1. amorphous InGaZnO4 (cooled at 270 K/ps), In atom (bonded to 6 O; 2.29 Å from the defect) at an O vacancy (charge +2; the missing O was bonded to 1 In, 1 Ga and 2 Zn; nearest metals Zn at 1.6 Å, In at 2.3 Å, Zn at 2.3 Å, Ga at 2.7 Å and In at 3.4 Å): LAK on r²SCAN geometries (remark: such values missed their lab check, which had only other elements; a learned potential made the glass) indium-115 quadrupolar coupling C_Q -81 MHz